compound & space group & method & result \\
\hline
Ca$_5$Si$_2$N$_6$ & C2/m & r²SCAN with spin–orbit coupling & spin splitting of the valence band 0.00 meV; linear-in-k valence-band spin-splitting parameter 0.00 eV Å; conduction-band spin splitting 0.00 meV; linear spin-splitting coefficient of the conduction band 0.00 eV Å \\
CaGaIO$_6$ & P-31c & r²SCAN with spin–orbit coupling & spin splitting of the valence band 0.00 meV; linear-in-k valence-band spin-splitting parameter 0.00 eV Å; conduction-band spin splitting 0.00 meV; linear spin-splitting coefficient of the conduction band 0.00 eV Å \\
Cs4HTeBr & #107 & r²SCAN with spin–orbit coupling & spin splitting of the valence band 0.00 meV; conduction-band spin splitting 0.00 meV \\
IrSe2F & C2/m & r²SCAN with spin–orbit coupling & spin splitting of the valence band 0.00 meV; linear-in-k valence-band spin-splitting parameter 0.00 eV Å; conduction-band spin splitting 0.00 meV; linear spin-splitting coefficient of the conduction band 0.00 eV Å \\
Na3In(PO4)2 & C2/m & r²SCAN with spin–orbit coupling & spin splitting of the valence band 0.00 meV; linear-in-k valence-band spin-splitting parameter 0.00 eV Å; conduction-band spin splitting 0.00 meV; linear spin-splitting coefficient of the conduction band 0.00 eV Å \\
KSbSeS & C2 & r²SCAN with spin–orbit coupling & spin splitting of the valence band 4 meV; linear-in-k valence-band spin-splitting parameter 0.09 eV Å; conduction-band spin splitting 10 meV \\
Tl$_3$In(AsO$_4$)$_2$ & C2/m & r²SCAN with spin–orbit coupling & spin splitting of the valence band 0.00 meV; linear-in-k valence-band spin-splitting parameter 0.00 eV Å; conduction-band spin splitting 0.00 meV; linear spin-splitting coefficient of the conduction band 0.00 eV Å \\
AgHg$_2$NpO$_6$ & P-1 & r²SCAN with spin–orbit coupling & spin splitting of the valence band 0.00 meV; linear-in-k valence-band spin-splitting parameter 0.00 eV Å; conduction-band spin splitting 0.00 meV; linear spin-splitting coefficient of the conduction band 0.00 eV Å \\
C$_4$H$_6$O$_2$N$_2$ & P2$_1$/c & r²SCAN with spin–orbit coupling & spin splitting of the valence band 0.00 meV; linear-in-k valence-band spin-splitting parameter 0.00 eV Å; conduction-band spin splitting 0.00 meV; linear spin-splitting coefficient of the conduction band 0.00 eV Å \\
Tl5ScS4 & C2/m & r²SCAN with spin–orbit coupling & spin splitting of the valence band 0.00 meV; linear-in-k valence-band spin-splitting parameter 0.00 eV Å; conduction-band spin splitting 0.00 meV; linear spin-splitting coefficient of the conduction band 0.00 eV Å \\
LiPaPd2As2 & P-3m1 & r²SCAN with spin–orbit coupling & spin splitting of the valence band 0.00 meV; linear-in-k valence-band spin-splitting parameter 0.00 eV Å; conduction-band spin splitting 0.00 meV; linear spin-splitting coefficient of the conduction band 0.00 eV Å \\
(Br$_5$)(AsF$_6$) & C2/c & r²SCAN with spin–orbit coupling & spin splitting of the valence band 0.00 meV; linear-in-k valence-band spin-splitting parameter 0.00 eV Å; conduction-band spin splitting 0.00 meV; linear spin-splitting coefficient of the conduction band 0.00 eV Å \\
SbAtBr2 & C2/m & r²SCAN with spin–orbit coupling & spin splitting of the valence band 0.00 meV; linear-in-k valence-band spin-splitting parameter 0.00 eV Å; conduction-band spin splitting 0.00 meV; linear spin-splitting coefficient of the conduction band 0.00 eV Å \\
stannite Ag$_2$CdGeSe$_4$ & - & r²SCAN with spin–orbit coupling & spin splitting of the valence band 0.00 meV; linear-in-k valence-band spin-splitting parameter 0.14 eV Å; conduction-band spin splitting 1 meV; linear spin-splitting coefficient of the conduction band 0.27 eV Å \\
ordered Cs$_{0.5}$Na$_{0.5}$SH & I4/m & r²SCAN with spin–orbit coupling & spin splitting of the valence band 0.00 meV; linear-in-k valence-band spin-splitting parameter 0.00 eV Å; conduction-band spin splitting 0.00 meV; linear spin-splitting coefficient of the conduction band 0.00 eV Å \\
Na14Zn2S9 & P-3 & r²SCAN with spin–orbit coupling & spin splitting of the valence band 0.00 meV; linear-in-k valence-band spin-splitting parameter 0.00 eV Å; conduction-band spin splitting 0.00 meV; linear spin-splitting coefficient of the conduction band 0.00 eV Å \\
Al$_2$AsSe$_4$ & P4/nnc & r²SCAN with spin–orbit coupling & spin splitting of the valence band 0.00 meV; linear-in-k valence-band spin-splitting parameter 0.00 eV Å; conduction-band spin splitting 0.00 meV; linear spin-splitting coefficient of the conduction band 0.00 eV Å \\
C$_6$H$_{15}$ClN$_2$O & P2$_1$ & r²SCAN with spin–orbit coupling & spin splitting of the valence band 0.00 meV; conduction-band spin splitting 0.00 meV \\
SrHgZn$_2$F$_8$ & I-4 & r²SCAN with spin–orbit coupling & spin splitting of the valence band 140 meV; conduction-band spin splitting 0.00 meV \\
Cs$_4$PbO$_4$ & P2$_1$/c & r²SCAN with spin–orbit coupling & spin splitting of the valence band 0.00 meV; linear-in-k valence-band spin-splitting parameter 0.00 eV Å; conduction-band spin splitting 0.00 meV; linear spin-splitting coefficient of the conduction band 0.00 eV Å \\
C19H13IN2O2 & P21 & r²SCAN with spin–orbit coupling & spin splitting of the valence band 31 meV; linear-in-k valence-band spin-splitting parameter 0.26 eV Å; conduction-band spin splitting 1 meV \\
C6H4LiNO3 & C2/c & r²SCAN with spin–orbit coupling & spin splitting of the valence band 0.00 meV; linear-in-k valence-band spin-splitting parameter 0.00 eV Å; conduction-band spin splitting 0.00 meV; linear spin-splitting coefficient of the conduction band 0.00 eV Å \\
Ag$_2$ZnGeTe$_4$ & I-4 & r²SCAN with spin–orbit coupling & spin splitting of the valence band 9 meV; linear-in-k valence-band spin-splitting parameter 0.42 eV Å; conduction-band spin splitting 0.00 meV; linear spin-splitting coefficient of the conduction band 0.13 eV Å \\
NaBe$_4$SbO$_7$ & P6$_3$mc & r²SCAN with spin–orbit coupling & spin splitting of the valence band 0.00 meV; conduction-band spin splitting 0.00 meV \\
CsKZnH$_4$ & Cmcm & r²SCAN with spin–orbit coupling & spin splitting of the valence band 0.00 meV; linear-in-k valence-band spin-splitting parameter 0.00 eV Å; conduction-band spin splitting 0.00 meV; linear spin-splitting coefficient of the conduction band 0.00 eV Å \\
K3In2RhO6 & C2/m & r²SCAN with spin–orbit coupling & spin splitting of the valence band 0.00 meV; linear-in-k valence-band spin-splitting parameter 0.00 eV Å; conduction-band spin splitting 0.00 meV; linear spin-splitting coefficient of the conduction band 0.00 eV Å \\
vaterite calcium carbonate (Ama2 model) & - & r²SCAN with spin–orbit coupling & spin splitting of the valence band 0.00 meV; conduction-band spin splitting 0.00 meV \\
Na$_3$AuH$_4$ & Pmn2$_1$ & r²SCAN with spin–orbit coupling & spin splitting of the valence band 10 meV; linear-in-k valence-band spin-splitting parameter 0.13 eV Å; conduction-band spin splitting 74 meV \\
TiIrZnGa & F-43m & r²SCAN with spin–orbit coupling & spin splitting of the valence band 0.00 meV; conduction-band spin splitting 0.00 meV; linear spin-splitting coefficient of the conduction band 0.05 eV Å \\
YCuS$_2$ & P2$_1$2$_1$2$_1$ & r²SCAN with spin–orbit coupling & spin splitting of the valence band 1 meV; conduction-band spin splitting 0.00 meV \\
In4SnSe7 & Pmn21 & r²SCAN with spin–orbit coupling & spin splitting of the valence band 34 meV; linear-in-k valence-band spin-splitting parameter 0.13 eV Å; conduction-band spin splitting 14 meV \\
CdBrCl$_2$ & P-1 & r²SCAN with spin–orbit coupling & spin splitting of the valence band 0.00 meV; linear-in-k valence-band spin-splitting parameter 0.00 eV Å; conduction-band spin splitting 0.00 meV; linear spin-splitting coefficient of the conduction band 0.00 eV Å \\